Computed values

InGa2PAs2 (P3m1), (11-20) surface, 4.1 Å film | DFT-r2SCAN | E_vac − E_CBM: 3.5 eV
monoclinic NaBS2 (P21/c) | DFT-HSE06 | computed band gap: 3.1 eV
Na3Cl2I (P-3m1), Te substituting for I, 1 in 4 | PBEsol0 (remark: doubtful) | total spin moment per cell: 1 μB
Cd2SSe (R-3m), (11-20) surface, 4.0 Å film | DFT-PBEsol (remark: doubtful: it includes the strain energy of another functional's geometry) | surface energy γ: 0.5 J/m^2